GW (G₀W₀@PBE) predicts that cubic NaO4Cl has a calculated band gap of 7.67 eV.
When CdS (F-43m) is measured, the band gap is 2.42 eV (sphalerite, 298 K). PBE gives zinc-blende CdS [F-43m] a calculated band gap of 1.04 eV.